Ca3GeO5 (P-43m, #215) (on the lattice of Sr3GeO5) was studied in DFT (r2SCAN) (remark: doubtful), where its mh* (harmonic average over directions) equals 2.616 mₑ.

Within DFT (r2SCAN), HgCuO (P2_1/m, #11) (remark: doubtful) is found to have a mh* (harmonic average over directions) of 0.739 mₑ.